Computed values

According to PBEsol on HSE06 geometries, In on Si's site next to interstitial Ni in diamond cubic Si in Fd-3m (charge 0, spin 1/2, about Cs symmetry, nucleus: Si with 4 Si at 2.36 Å, 5.89 Å from the atom with the most spin, mean of 2 alike) has an atomic spin population (Voronoi partitioning) of 0.022 electrons. At the ωB97M-V/C-PCM//B3LYP-D4 level, the aqueous Ga(OH)2(H2O)-SbH2 + HF reaction (Ga–Sb cleavage, GaSb cluster model) (1 M etchant, 3 more waters treated explicitly, bond from the metal to the incoming group forms first) (remark: this method missed its lab check; includes the metal's uptake of water; the metal may hold too few waters) shows a Gibbs energy of the second intermediate relative to the separated reactants (with the bond broken and a new group other than water on the metal, 25 °C) of 44.2 kJ/mol and a free energy of the third activated complex (H transfer) relative to the sum of the individual reactant free energies at 25 °C of 63.4 kJ mol⁻¹. According to TASK on r2SCAN geometries, Zn2SnO4 (P4122) with W on 25% of the Sn sites (3.1×10²¹ cm⁻³) (periodic array of neutral dopants, at the undoped r2SCAN lattice, no spin-orbit coupling) (remark: not checked against measurements; one dopant per cell can't show mixed charge states) has a number of mobile carriers per dopant in the bands of the host of 0.00. According to r2SCAN on r2SCAN+rVV10 geometries, the adsorbed product of the step MoO2Cl2 → MoOCl2* + O* on bare Ir(111) (coverage 0.98 per nm²) (remark: the product may have lower forms) has a work function (WF) of the surface with the adsorbed species of 5.47 eV.